Calculated properties

Task: estimate the DFT (LDA) result for Ba3SrAg4Se6 [Cm] (remark: doubtful: it includes the strain energy of another functional's geometry).
Answer: mixing enthalpy with respect to C2/m Ba2Ag2Se3 and C2/m Sr2Ag2Se3 -6.475 meV per atom